Computed values

MACE-MPA-0 (machine-learned potential) predicts that a neutral sulfur vacancy (V(S)) (site 1 of 8) in triclinic Mo₂WNbS₈ [P1] (24-atom host supercell, chemical potentials taken from the elemental phases) (remark: doubtful: it includes the strain energy of another functional's geometry) has a formation enthalpy of 2.86 eV.
WC predicts that a neutral scandium antisite on the indium site (Sc(In)) (site 2 of 3) in orthorhombic InScN₂ [Amm2] (24-atom host supercell, chemical potentials taken from the elemental phases) (remark: doubtful: it includes the strain energy of another functional's geometry) has a formation enthalpy of -4.85 eV.
DFT-r2SCAN gives a neutral Hf vacancy (site 3 of 5) in GeHf5N8 [Pm] (28-atom cell, from the pure elements) (remark: doubtful: it includes the strain energy of another functional's geometry) a formation enthalpy of 10.45 eV.
DFT-PBE gives neutral interstitial indium (Inᵢ) in cubic In₂CuO₄ [Fd3̄m] (28-atom host supercell, chemical potentials taken from the elemental phases) a formation enthalpy of -1.62 eV.